First-principles data

Compound, Symmetry, System, Theory, Remark, E − EFM (reference started ferromagnetic) [meV per Fe atom]
lead iron niobium oxide Pb2FeNbO6, Fm-3m, without spin polarization, rSCAN, doubtful: it includes the strain energy of another functional's geometry, 662.1
cubic perovskite BaFeO3, -, without spin polarization, BLYP, -, 1230
FeGeSi, Ima2, "AFM, alternating (100) planes", DFT (PBE), doubtful: it includes the strain energy of another functional's geometry, 121.6
D019 Fe3Sn, P63/mmc, without spin polarization, revPBE, doubtful: it includes the strain energy of another functional's geometry, 524.0
strontium lanthanum iron oxide SrLaFe2O6, P4/mmm, without spin polarization, WC, doubtful: it includes the strain energy of another functional's geometry, 802.8
Sc2FeO3S, P-6m2, without spin polarization, MS2, doubtful: it includes the strain energy of another functional's geometry, 2337
antiperovskite Fe3GaN, Pm-3m, no spin, revPBE, doubtful: it includes the strain energy of another functional's geometry, 114.0
FeSiO3, C2/c, no spin, revTPSS, doubtful: it includes the strain energy of another functional's geometry, 1182
Sr2Fe2OS2F2, I4/mmm, without spin polarization, PW91, doubtful: it includes the strain energy of another functional's geometry, 612.4
Fe-Ga-Sn compound Fe6GaSn, P-6m2, without spin polarization, SCAN, doubtful: it includes the strain energy of another functional's geometry, 884.1
ferberite (FeWO4), P2/c, without spin polarization, DFT (PBEsol), doubtful: it includes the strain energy of another functional's geometry, 514.8
SrFeCO2, P4/mmm, "AFM, alternating (110) planes", MS2, doubtful: it includes the strain energy of another functional's geometry, -113.8
L10 FePd, -, without spin polarization, DFT (PBE), doubtful: it includes the strain energy of another functional's geometry, 874.6
strontium iron oxide Sr2Fe2O5, Ima2, without spin polarization, DFT (r2SCAN), doubtful: it includes the strain energy of another functional's geometry, 1641
gamma′-Fe4C, Pm-3m, spins alternating (111) planes, DFT (LDA), doubtful: it includes the strain energy of another functional's geometry, 95.63
BaPbFeBiO6, F-43m, "AFM, alternating (001) planes", DFT (r2SCAN), doubtful: it includes the strain energy of another functional's geometry, -126.2